Calculations on a Zr₂AuB₂(110) slab (Cmmm) (t_film = 9.1 Å) with r2SCAN+SOC yield a density of states within about 0.2 eV of the Fermi energy of 0.562 states/eV per atom.
With DFT (r2SCAN), we obtain for chromium at the molybdenum position (Cr_Mo) in Na₃MoCl₆ (P3̄1c) (1 of 4 replaced) an a of 6.835 angstrom, a lattice parameter c of 12.22 angstrom, a ⟨d⟩ from the doped site to its 6 NNs of 2.370 angstrom and a volume change per atom of -0.854 %.
With HISS, we obtain for a Pd₂NiGe₄(112̄0) slab (R3̄m) (t_film = 9.6 Å) a work function φ of 4.79 eV.
With hybrid DFT (HSE06), we obtain for neutral interstitial silver (Agᵢ) in SrAgIn₂Sn (I4mm) (25-atom cell, chemical potentials of the pure elements) (remark: doubtful: it includes the strain energy of another functional's geometry) a defect formation energy of 1.59 eV.
Calculations on a MoNiB₂(110) slab (P2₁/m) (t_film = 11.6 Å) with DFT-LDA yield a work function φ of 5.16 eV.
Calculations on D03 WTa₃ (Fm3̄m) with EAM (force field) yield a V/N of 17.3 Å3/atom.
Calculations on CoBiAsO5 (P-1) with mBEEF yield a largest local spin magnetic moment μ_spin of 2.682 Bohr magnetons.
With r2SCAN+SOC, we obtain for a neutral niobium-on-platinum antisite defect (Nb_Pt) in NbMo₄Pt₂Cu (P4̄m2) (32-atom cell, chemical potentials of the pure elements) (remark: doubtful: it includes the strain energy of another functional's geometry) a defect formation energy of 1.08 eV.
With hybrid DFT (HSE06), we obtain for a SrSbO₂Cl(010) slab (P2₁/m) (t_film = 4.2 Å) an ionization potential (IP) of 6.64 eV.
Calculations on As substituting for Sn (site 3 of 3) in AuCu7Sn8 (P2/m) (1 in 16) with PET-MAD-S 1.6 (machine-learned potential) yield a substitution energy of 0.15 eV.
With r2SCAN+rVV10, we obtain for a neutral Mn vacancy (4-fold site) in BaSr2Mn2Si4O14 (C2) (46-atom cell) a cell spin magnetic moment of 9 Bohr magnetons and a largest local spin magnetic moment μ_spin of 3.373 Bohr magnetons.
Calculations on a neutral Sb vacancy (site 5 of 6) in InAl5Sb6 (Pm) (24-atom cell, from the pure elements) with DFT-LDA yield a defect formation energy of 3.51 eV.